At the r²SCAN level, CdBeSSe [Pmn21] (+2.4% biaxial strain in the (001) plane) shows a distance from Be to its farthest first-shell neighbor of 2.355 Å and an out-of-plane strain normal to (001) of -1.654 %.

According to HSE06, ordered BeTe0.75Se0.25 [No. 38] (+2% biaxial strain in the (010) plane) has a distance from Be to its farthest first-shell neighbor of 2.518 Å and an out-of-plane strain normal to (010) of -1.680 %.

According to r²SCAN, Be4 O3 S1 [No. 38] (+2% biaxial strain in the (001) plane) has a distance from Be to its farthest first-shell neighbor of 1.819 Å and an out-of-plane strain normal to (001) of -1.057 %.

At the HSE06 level, Be2 Cd1 Se2 Te4 Zn3 [No. 5] (-1% uniaxial strain along [100]) shows a distance from Be to its farthest first-shell neighbor of 2.466 Å and a mean strain normal to the load axis of 0.342 %.

At the HSE06 level, Be1 Br1 Cl3 Cu2 [No. 8] (-0.8% biaxial strain in the (010) plane) shows a distance from Be to its farthest first-shell neighbor of 2.202 Å and an out-of-plane strain normal to (010) of 0.777 %.

According to r²SCAN, Be1 S1 Se5 Zn5 [No. 6] (at 1.5 GPa) has a distance from Be to its farthest first-shell neighbor of 2.321 Å and a ΔV/V_0 of -2.057 %.

According to r²SCAN, Be1 Cd1 Se1 Te3 Zn2 [No. 6] (at 2 GPa) has a distance from Be to its farthest first-shell neighbor of 2.472 Å and a ΔV/V_0 of -3.496 %.

At the r²SCAN level, Be1 S2 Se2 Zn3 [No. 35] (-1% biaxial strain in the (001) plane) shows a distance from Be to its farthest first-shell neighbor of 2.253 Å and an out-of-plane strain normal to (001) of 1.075 %.